Within r²SCAN+rVV10, a (010)-oriented surface of intermetallic MnRhBi₃ (space group #65) (Bi termination above 2 Bi) is found to have a cleavage energy per unit area of 33.6 meV/Å² and an isotropic part of the surface stress tensor (positive for tension) of 0.3 N/m.
A (100)-oriented surface of platinum tin selenide PtSnSe₄ (space group #12) (Se termination above Se and PtSn) was studied in r²SCAN+rVV10, where its cleavage energy per unit area equals 23.5 meV/Å² and its isotropic part of the surface stress tensor (positive for tension) equals 0.2 N/m.
Within r²SCAN+rVV10, a (0001)-oriented surface of AsHf₂Se₂ (space group #166) (Se termination above Hf) is found to have a cleavage energy per unit area of 21.9 meV/Å² and an isotropic part of the surface stress tensor (positive for tension) of 0.0 N/m.
Within r²SCAN+rVV10, a (010)-oriented surface of BiO₃Sb (space group #58) (Bi termination above O) is found to have a cleavage energy per unit area of 25.3 meV/Å² and an isotropic part of the surface stress tensor (positive for tension) of 0.3 N/m.
Within r²SCAN+rVV10, a (0001)-oriented surface of hafnium tungsten oxide HfW₂O₈ (space group #164) (O termination above W) is found to have a cleavage energy per unit area of 36.5 meV/Å² and an isotropic part of the surface stress tensor (positive for tension) of 0.1 N/m.
A (0001)-oriented surface of C₃OY₈ (space group #166) (4 Y termination above C₃O) was studied in r²SCAN+rVV10, where its cleavage energy per unit area equals 140.8 meV/Å² and its isotropic part of the surface stress tensor (positive for tension) equals 1.1 N/m.
The (001) surface of HfS3 (space group P21/m) (ending in 2 S over Hf) was studied in r²SCAN+rVV10, where its cleavage energy per unit area equals 21.4 meV/Å² and its isotropic part of the surface stress tensor (positive for tension) equals 0.0 N/m.
A (010)-oriented surface of gold tantalum telluride AuTaTe₅ (space group #63) (Te termination above 4 Te) was studied in r²SCAN+rVV10, where its cleavage energy per unit area equals 20.4 meV/Å² and its isotropic part of the surface stress tensor (positive for tension) equals 0.0 N/m.
A (100)-oriented surface of C₁₄H₉CuNO₅ (space group #4) (H (out of C₃H₃) termination above H (out of CH), 2 C (out of C₃H₂), H, CH₂ (out of C₃H₂), N, C, C (out of CH), C₃H₂ (out of C₃H₃) and C) was studied in r²SCAN+rVV10, where its cleavage energy per unit area equals 28.4 meV/Å², its occupied surface-state energy relative to the VBM equals 0.12 eV and its isotropic part of the surface stress tensor (positive for tension) equals 0.3 N/m.
A (100)-oriented surface of HMoO₉S₂ (space group #14) (O termination above O and S) was studied in r²SCAN+U+rVV10, where its cleavage energy per unit area equals 20.9 meV/Å² and its isotropic part of the surface stress tensor (positive for tension) equals 0.4 N/m.
Within r²SCAN+rVV10, a (100)-oriented surface of As₂S₂Se (space group #14) (S termination above As) is found to have a cleavage energy per unit area of 22.0 meV/Å² and an isotropic part of the surface stress tensor (positive for tension) of 0.2 N/m.
A (001)-oriented surface of cobalt oxide CoO₂ (space group #12) (O termination above Co) was studied in r²SCAN+U+rVV10, where its cleavage energy per unit area equals 25.2 meV/Å² and its isotropic part of the surface stress tensor (positive for tension) equals 0.2 N/m.
A (0001)-oriented surface of nevskite (BiSe) (space group #164) (Se termination above Bi, Se, Bi, Se and Bi) was studied in r²SCAN+rVV10, where its cleavage energy per unit area equals 18.7 meV/Å² and its isotropic part of the surface stress tensor (positive for tension) equals 0.2 N/m.
A (0001)-oriented surface of As₂Ge₄Te₇ (space group #166) (Te termination above As) was studied in r²SCAN+rVV10, where its cleavage energy per unit area equals 20.4 meV/Å² and its isotropic part of the surface stress tensor (positive for tension) equals 0.3 N/m.
A (001)-oriented surface of CaHI (space group #129) (I termination above Ca) was studied in r²SCAN+rVV10, where its cleavage energy per unit area equals 15.7 meV/Å² and its isotropic part of the surface stress tensor (positive for tension) equals 0.1 N/m.
A (100)-oriented surface of intermetallic NiBi₂ (space group #12) (Bi termination above Bi and Ni) was studied in r²SCAN, where its cleavage energy per unit area equals 23.0 meV/Å² and its isotropic part of the surface stress tensor (positive for tension) equals 0.3 N/m.
A (010)-oriented surface of C₄H₂₀MnN₄O₁₈V₆ (space group #2) (O termination above H and OH₂) was studied in r²SCAN+U+rVV10, where its cleavage energy per unit area equals 48.3 meV/Å² and its isotropic part of the surface stress tensor (positive for tension) equals 0.3 N/m.
A (100)-oriented surface of SSe₃Sn₂ (space group #2) (3 Se termination above S) was studied in r²SCAN+rVV10, where its cleavage energy per unit area equals 16.6 meV/Å² and its isotropic part of the surface stress tensor (positive for tension) equals 0.1 N/m.
Within r²SCAN+rVV10, a (201̄)-oriented surface of zirconium titanium telluride Zr₂TiTe₆ (space group #12) (3 Te termination above Zr₂Ti) is found to have a cleavage energy per unit area of 22.5 meV/Å² and an isotropic part of the surface stress tensor (positive for tension) of 0.0 N/m.
Within r²SCAN+rVV10, a (0001)-oriented surface of Bi₂GeSe₄ (space group #166) (Se termination above Bi) is found to have a cleavage energy per unit area of 19.1 meV/Å² and an isotropic part of the surface stress tensor (positive for tension) of 0.1 N/m.
Within r²SCAN+rVV10, a (001)-oriented surface of hafnium telluride HfTe (space group #129) (Te termination above Hf) is found to have a cleavage energy per unit area of 33.3 meV/Å² and an isotropic part of the surface stress tensor (positive for tension) of 0.4 N/m.
Within r²SCAN+rVV10, a (001)-oriented surface of C₁₄H₁₄MnN₂O₅S₂ (space group #15) (H (out of CHS) termination above half a plane of H, CS (out of CHS), H, C, 2 C, O, CH, C, HO, C, N, H, H, MnO, H, H, N, C, HO, C, CH, O, 2 C, C, H and CHS) is found to have a cleavage energy per unit area of 21.0 meV/Å² and an isotropic part of the surface stress tensor (positive for tension) of 0.1 N/m.
A (001)-oriented surface of CrCuP₂S₆ (space group #14) (6 S termination above Cu) was studied in r²SCAN+rVV10, where its cleavage energy per unit area equals 19.7 meV/Å² and its isotropic part of the surface stress tensor (positive for tension) equals 0.1 N/m.
The (0001) surface of BiTe (space group P-3m1) (ending in Te over Bi, Te, Bi, Te and Bi) was studied in r²SCAN+rVV10, where its cleavage energy per unit area equals 19.1 meV/Å² and its isotropic part of the surface stress tensor (positive for tension) equals 0.2 N/m.
A (001)-oriented surface of HfSiTe (space group #129) (Te termination above Hf) was studied in r²SCAN+rVV10, where its cleavage energy per unit area equals 28.6 meV/Å² and its isotropic part of the surface stress tensor (positive for tension) equals 0.2 N/m.
Within r²SCAN+rVV10, a (001)-oriented surface of BiF₃N₂ (space group #11) (N termination above N and 2 F) is found to have a cleavage energy per unit area of 15.6 meV/Å² and an isotropic part of the surface stress tensor (positive for tension) of 0.0 N/m.
Within r²SCAN+rVV10, the (20-1) surface of MnTa2Se6 (space group C2/m) (ending in Se over 2 Se) is found to have a cleavage energy per unit area of 25.4 meV/Å² and an isotropic part of the surface stress tensor (positive for tension) of 0.0 N/m.
Within r²SCAN+rVV10, a (0001)-oriented surface of hafnium sulfide HfS₂ (space group #194) (S termination above Hf) is found to have a cleavage energy per unit area of 12.2 meV/Å² and an isotropic part of the surface stress tensor (positive for tension) of 0.0 N/m.
Within r²SCAN+rVV10, a (0001)-oriented surface of 2H-Se₂W (Se termination above W) is found to have a cleavage energy per unit area of 24.2 meV/Å² and an isotropic part of the surface stress tensor (positive for tension) of 0.0 N/m.
Within r²SCAN+rVV10, a (001)-oriented surface of MgPS₂Se (space group #12) (Se termination above 2 S) is found to have a cleavage energy per unit area of 15.1 meV/Å² and an isotropic part of the surface stress tensor (positive for tension) of 0.0 N/m.
Within r²SCAN+rVV10, a (100)-oriented surface of AsSe₄Te (space group #12) (2 Se termination above AsTe) is found to have a cleavage energy per unit area of 23.9 meV/Å² and an isotropic part of the surface stress tensor (positive for tension) of 0.2 N/m.
A (001)-oriented surface of lead fluoride PbF₄ (space group #139) (F termination above PbF₂) was studied in r²SCAN+rVV10, where its cleavage energy per unit area equals 29.7 meV/Å² and its isotropic part of the surface stress tensor (positive for tension) equals -0.4 N/m.